hydroxylated m-ZrO2(-111) slab with 4.5 bridge-bonded OH per nm² of surface, surface Zr atom (bonded to H and 6 O; 1.3 Å below the adsorbate-free surface's top heavy atom) beside the adsorbed product of the step O-Zr(C5H5)(NMe2)2* → O-ZrH(C5H5)(NMe2)* + MeN=CH2 (earlier: ZrCp(NMe2)3 binds at O-H and loses NMe2 as HNMe2), adsorbed at an areal density of 0.75/nm² | r²SCAN ΔSCF on r²SCAN+rVV10 geometries (remark: its lab check passed, but had no case like this; its calibration, in a metal, may not carry over; the product may have lower forms; less sure for a transition metal in a compound) | EB(Zr 3d5/2) (adsorbate-free surface E_vac = 0, calibrated to one experimental line) 186.14 eV